Computed values

compound & space group & system & theory & result \\
\hline
Ti6RhCu & I4/mmm & (100) surface, 10.6 Å film & DFT-LDA & density of states within about 0.2 eV of the Fermi energy 1.303 states/eV per atom \\
VW3Cr2B4 & C2 & neutral W vacancy (site 1 of 2), 30-atom cell & r2SCAN+SOC & density of states within about 0.4 eV of the Fermi energy 0.424 states/eV per atom \\